We ran MACE-MPA-0 (machine-learned potential) on Na2Mg5Sn3 intermetallic (space group I4/mmm, tetragonal) ((001) plane strained biaxially by +2.25%, remaining dimensions unchanged) and found that its energy relative to the unstrained cell is 4.253 meV/atom and its mean in-plane stress, positive in tension is 1.095 GPa.

When MnSe (manganese selenide) (space group R-3m, rhombohedral) ((0001) biaxial strain, ε = +2%) is calculated with WC (remark: doubtful: it includes the strain energy of another functional's geometry), the energy relative to the unstrained cell is 14.28 meV/atom.

When InNaO (indium sodium oxide) (space group P4/mmm, tetragonal) ((001) biaxial strain, ε = +2%) is calculated with PET-OMAD-S (machine-learned potential), the energy relative to the unstrained cell is 3.750 meV/atom and the mean in-plane stress, positive in tension is 1.704 GPa.

We ran PBEsol on BaZrAl8 (space group C2/m) (+1.2% uniaxial strain along [010]) (remark: doubtful) and found that its energy relative to the unstrained cell is 0.799 meV/atom.

When pilsenite (Bi4Te3) ((0001) biaxial strain, ε = +3%) is calculated with PBE, the energy relative to the unstrained cell is 11.15 meV/atom and the mean in-plane stress, positive in tension is 1.629 GPa.

We ran PET-OMat-S (machine-learned potential) on GaIn3P3Sb (space group Pmm2, orthorhombic) (+1.12% [001]/[100] shear strain) and found that its energy relative to the unstrained cell is 0.381 meV/atom and its shear stress is 0.407 GPa.

We ran PBEsol on In2PAs (space group Pmm2, orthorhombic) ((001) biaxial strain, ε = +4.5%) and found that its energy relative to the unstrained cell is 23.82 meV/atom and its mean in-plane stress, positive in tension is 3.083 GPa.

When AuCuSn2 (space group P-3m1) (+3.6% uniaxial strain along [0001]) is calculated with PET-OMat-S (machine-learned potential), the energy relative to the unstrained cell is 6.737 meV/atom and the uniaxial stress, positive in tension is 2.768 GPa.

When TaNbMo4P6 (space group Cm) (-4.5% biaxial strain in the (100) plane) is calculated with PET-OMAD-S (machine-learned potential), the energy relative to the unstrained cell is 67.00 meV/atom and the mean in-plane stress, positive in tension is -16.11 GPa.

When InPS4 (space group I-4, tetragonal) ((100) biaxial strain, ε = +1.5%) is calculated with MACE-MPA-0 (machine-learned potential), the energy relative to the unstrained cell is 1.343 meV/atom and the mean in-plane stress, positive in tension is 0.548 GPa.

When Pt2Cu3Al5 intermetallic (space group P4/mmm, tetragonal) ((001) biaxial strain, ε = +0.75%) is calculated with PET-OMat-S (machine-learned potential), the energy relative to the unstrained cell is 0.603 meV/atom and the mean in-plane stress, positive in tension is 0.941 GPa.

We ran MACE-MPA-0+D3(BJ) (machine-learned potential) on GeSi2O6 (space group C222, orthorhombic) ((001) biaxial strain, ε = -1.5%) and found that its energy relative to the unstrained cell is 2.395 meV/atom and its mean in-plane stress, positive in tension is -1.728 GPa.

We ran Tersoff (force field) on Ge3Si (space group P-4m2, tetragonal) (+3% [100]/[001] shear strain) and found that its energy relative to the unstrained cell is 4.187 meV/atom and its shear stress is 2.037 GPa.

When SiGe (space group P3m1, trigonal) ((0001) biaxial strain, ε = +1.5%) is calculated with GFN1-xTB (tight binding), the energy relative to the unstrained cell is 4.825 meV/atom and the mean in-plane stress, positive in tension is 2.187 GPa.

We ran PET-OMat-S (machine-learned potential) on CoNiF4 (space group Cmmm) (+1.2% shear strain between [001] and [010]) and found that its energy relative to the unstrained cell is 0.229 meV/atom and its shear stress is 0.507 GPa.

When BaSrTi2O6 (barium strontium titanium oxide) (space group P4/mmm, tetragonal) (+6.75% [110]/[001] shear strain) is calculated with rigid-ion Morse (force field), the energy relative to the unstrained cell is 22.54 meV/atom and the shear stress is 8.632 GPa.